{"compound": "NpGe2F8", "space_group": "C2/m", "method": "r2SCAN+rVV10 shifted to the HSE06 gap", "index of refraction at 589 nm for light polarized perpendicular to the ab-plane": 1.73, "refractive index along the a axis at 589 nm": 1.76, "refractive index for 589 nm light polarised parallel to the b-axis": 1.76}